| Formula | Symmetry | System | Method | Static permittivity, as AMSET was given it | Polar phonon's effective energy [meV] |
|---|---|---|---|---|---|
| BaCaCd2Sn2P4 | R3m | temperature: 600, bands: hse06, carriers: holes, doping: 19 | phonons at Γ and the response to a field (r2SCAN) | 25.4 | 30 |
| half-Heusler NiSnTi | - | - | phonons at Γ and the response to a field (r2SCAN) | 28.5 | 36 |
| Cu$_2$Te$_4$TiZn | P3$_1$, #144 | temperature: 900, bands: hse06, carriers: holes, doping: 19 | phonons at Γ and the response to a field (r2SCAN) | 9.3 | 18 |
| Se8S | C2 | temperature: 600, bands: hse06, carriers: holes, doping: 19 | phonons at Γ and the response to a field (r2SCAN) | 8.2 | 11 |
| CuIn$_5$Te$_8$ | I$\bar{4}$m2, #119 | temperature: 600, bands: hse06, carriers: holes, doping: 19 | phonons at Γ and the response to a field (r2SCAN+rVV10) | 13.0 | 16 |
| CoGeTa | F$\bar{4}$3m, #216 | temperature: 300, bands: hse06, carriers: holes, doping: 19 | phonons at Γ and the response to a field (r2SCAN) | 27.5 | 42 |
| BiSb$_3$Zn$_2$ | P2$_1$/c, #14 | - | phonons at Γ and the response to a field (r2SCAN) | 19.3 | 9 |
| AuInSiTe$_4$ | C2, #5 | - | phonons at Γ and the response to a field (r2SCAN) | 9.4 | 16 |
| AlGe$_4$InNa$_2$ | Cc, #9 | temperature: 900, bands: hse06, carriers: electrons, doping: 19 | phonons at Γ and the response to a field (r2SCAN+rVV10) | 23.9 | 11 |
| O$_2$Ti(B) | - | temperature: 300, bands: hse06, carriers: holes, doping: 19 | phonons at Γ and the response to a field (r2SCAN) | 30.0 | 88 |
| Ag$_2$Au$_2$Se$_4$Si | C2, #5 | temperature: 900, bands: hse06, carriers: holes, doping: 19 | phonons at Γ and the response to a field (r2SCAN+rVV10) | 12.5 | 10 |
| Cl$_6$Cs$_2$CuSb | Fm$\bar{3}$m, #225 | temperature: 300, bands: hse06, carriers: electrons, doping: 19 | phonons at Γ and the response to a field (r2SCAN+U+rVV10) | 16.5 | 24 |